formula; space group; system; functional; Sn IS vs. CaSnO3 or SnO2 [mm/s]; Sn Mössbauer ΔE_Q [mm/s]; V_zz(Sn) [×10²¹ V/m²]; Sn-site field-gradient asymmetry parameter
ErRhSn; P-62m; 119Sn Mössbauer spectrum; DFT (r2SCAN); 1.68; 0.82; -9.04; 0.79